{"formula": "silver dithionate (AgSO3)", "sg": "P2_1/m, monoclinic", "xc": "r²SCAN", "remark": "doubtful: two programs disagree under PBEsol", "lattice constant a [Å]": 5.762}
{"formula": "CdSiBr6", "sg": "R-3, rhombohedral", "xc": "PBEsol", "elastic constant C13 [GPa]": 20.46, "elastic constant C33 [GPa]": 63.50, "elastic constant C44 [GPa]": 15.43, "Poisson's ratio (Hill average)": 0.278, "longitudinal speed of sound in a polycrystal [km/s]": 3.072, "transverse speed of sound in a polycrystal [km/s]": 1.704}
{"formula": "BeZn3S2Te2", "sg": "Amm2, orthorhombic", "xc": "PET-OMat-S+D3(BJ) (machine-learned potential)", "bulk modulus [GPa]": 61}
{"formula": "Au2SnTe3", "sg": "Cmc21", "xc": "rVV10", "remark": "doubtful: the cells may differ in a second way, such as a distortion that only some of them made, so their differences needn't come from the stated change; without LO-TO splitting", "highest zone-center phonon frequency [cm⁻¹]": 162}
{"formula": "Mg6HgSe3Te4", "sg": "R3m, rhombohedral", "xc": "MACE-MPA-0 (machine-learned potential)", "formation energy [eV per atom]": -0.91}
{"formula": "Y2InGe", "sg": "Amm2, orthorhombic", "xc": "SevenNet-0 (machine-learned potential)", "remark": "without LO-TO splitting", "highest zone-center phonon frequency [cm⁻¹]": 148}
{"formula": "Mn3FeCo2Ni2", "sg": "C222, orthorhombic", "xc": "PBEsol", "remark": "doubtful", "density [g/cm³]": 8.880, "mean distance to the nearest neighbour [Å]": 2.447, "lattice constant a [Å]": 4.906, "lattice constant b [Å]": 7.083, "lattice constant c [Å]": 4.906, "mean distance from Mn to its 12 nearest neighbours [Å]": 2.471}
{"formula": "BaBi2Al2O7", "sg": "R32, rhombohedral", "case": "(0001) biaxial strain, ε = -1.5%", "xc": "r²SCAN", "volume [Å³ per atom]": 17.4}
{"formula": "Ti4InC2P", "sg": "P-6m2, hexagonal", "xc": "BLYP", "formation energy [eV per atom]": -0.85}
{"formula": "W3Ru", "sg": "Pm-3n, cubic", "xc": "PBEsol", "calculated band gap [eV]": 0.00}
{"formula": "WMoSn", "sg": "I4/mmm, tetragonal", "case": "P = 3 GPa", "xc": "HSE06", "remark": "without LO-TO splitting", "highest zone-center phonon frequency [cm⁻¹]": 269}
{"formula": "TiPtPdZn", "sg": "I-4m2", "case": "on the lattice of ScPtPdZn", "xc": "LDA", "calculated band gap [eV]": 0.00}
{"formula": "Ba3La", "sg": "Cmmm, orthorhombic", "xc": "PBEsol", "formation energy [eV per atom]": 0.13}
{"formula": "Ta2Nb2CN3", "sg": "Pmm2, orthorhombic", "xc": "PET-OMat-S (machine-learned potential)", "bulk modulus [GPa]": 313}
{"formula": "Ru2ZrGe", "sg": "P4/mmm, tetragonal", "xc": "PET-OMat-S (machine-learned potential)", "highest zone-centre vibration of the computed cell [cm⁻¹]": 259.1}
{"formula": "CsCuC2", "sg": "P42/mmc", "case": "-0.75% uniaxial strain along [110]", "xc": "PBEsol", "energy relative to the unstrained cell [meV/atom]": 0.020, "uniaxial stress, positive in tension [GPa]": -0.030}
{"formula": "Zn6TeS4Se", "sg": "Cm, monoclinic", "xc": "r²SCAN", "hole mass (harmonic mean over directions) [m_e]": 0.435}
{"formula": "LaPdZn2Si", "sg": "I4mm", "xc": "MACE-MPA-0 (machine-learned potential)", "elastic constant C44 [GPa]": 38.13, "Poisson's ratio (Hill average)": 0.333, "longitudinal speed of sound in a polycrystal [km/s]": 4.119, "transverse speed of sound in a polycrystal [km/s]": 2.060, "elastic Debye temperature [K]": 257.0}
{"formula": "sodium bisulfide (NaHS)", "sg": "I4/m, tetragonal", "case": "(001) biaxial strain, ε = -1.2%", "xc": "PBEsol+D3", "volume [Å³ per atom]": 15.6}
{"formula": "TiWC", "sg": "I4_1md, tetragonal", "xc": "PBEsol", "lowest optical phonon at the zone centre (negative if imaginary) [cm⁻¹]": 141.4, "resistivity from phonons at 300 K (in the basal plane) [μΩ cm]": 33.52, "resistivity from phonons at 300 K (along c) [μΩ cm]": 34.02, "electron-phonon coupling constant λ": 0.349, "electrons' mean free path at 300 K [nm]": 5.973}
{"formula": "CuInGeS4", "sg": "I-4, tetragonal", "case": "under biaxial strain of +3% in the (100) plane, other dimensions fixed", "xc": "PBEsol", "remark": "doubtful", "static dielectric constant": 10.9}
{"formula": "Ta2Mn", "sg": "I4/mmm", "xc": "PBEsol", "lowest optical phonon at the zone centre (negative if imaginary) [cm⁻¹]": 151.5}
{"formula": "NaAg2BiBr4Cl2", "sg": "P1, triclinic", "xc": "HSE06", "calculated band gap [eV]": 3.47}
{"formula": "Sc2Se3", "sg": "Immm", "xc": "LDA", "energy relative to the R-3 structure [meV/atom]": 3.16}